Computed values

PdMg (P4/mmm) / PET-OMAD-S (machine-learned potential) / softest optical mode frequency at q = 0 (negative if unstable): 236.6 cm⁻¹
Al2CS (R3m) / DFT-PBEsol / softest optical mode frequency at q = 0 (negative if unstable): 143.5 cm⁻¹ / orientationally averaged electronic relative permittivity εr,∞: 7.203
2H graphite (carbon), (0001)-plane biaxial strain: +3% / DFT (LDA) (remark: doubtful) / softest optical mode frequency at q = 0 (negative if unstable): -60.91 cm⁻¹
2H-gallium arsenide, (0001)-plane biaxial strain: +0.75% / PET-OMAD-S (machine-learned potential) / softest optical mode frequency at q = 0 (negative if unstable): 53.31 cm⁻¹
tetragonal SiS2 (I-42d), +1.5% biaxial strain in the (001) plane / PET-OMat-S (machine-learned potential) / softest optical mode frequency at q = 0 (negative if unstable): 128.8 cm⁻¹
HfSnO4 (Cmmm), -0.5% uniaxial deformation along [010] / DFT (LDA) / softest optical mode frequency at q = 0 (negative if unstable): 93.19 cm⁻¹
PtGe (P213) / DFT-PBEsol / softest optical mode frequency at q = 0 (negative if unstable): 41.96 cm⁻¹
hcp ruthenium (P63/mmc) / BLYP / softest optical mode frequency at q = 0 (negative if unstable): 173.7 cm⁻¹
trigonal tellurium, 0.5 GPa / DFT (LDA) / softest optical mode frequency at q = 0 (negative if unstable): 79.52 cm⁻¹
L12 Au3Cu / PET-OMAD-S (machine-learned potential) / softest optical mode frequency at q = 0 (negative if unstable): 85.36 cm⁻¹
MgCd2ZnS4 (I-4) / DFT-PBE / softest optical mode frequency at q = 0 (negative if unstable): 64.64 cm⁻¹ / orientationally averaged electronic relative permittivity εr,∞: 5.446 / polarization-averaged long-wavelength refractive index: 2.334
InAlO3 (P63/mmc) / DFT-PBEsol / softest optical mode frequency at q = 0 (negative if unstable): 91.03 cm⁻¹ / orientationally averaged electronic relative permittivity εr,∞: 3.954 / polarization-averaged long-wavelength refractive index: 1.988 / birefringence n∥ − n⊥ relative to the optic axis: -0.052